When NiO(iPr-dad) adsorbed on Ni(111) (iPr-dad: 1,4-diisopropyl-1,4-diazabutadiene) is calculated with rev-vdW-DF2, the longest C-N bond length in the adsorbate is 1.50 Å and the Ni-O bond length of the adsorbed species is 1.91 Å. When Al(iPr-amd)Cl adsorbed on Al-terminated NiAl(100) (iPr-amd: N,N'-diisopropylacetamidinate) is calculated with rev-vdW-DF2, the longest C-N bond length in the adsorbate is 1.58 Å and the Al-Cl bond length of the adsorbed species is 2.17 Å.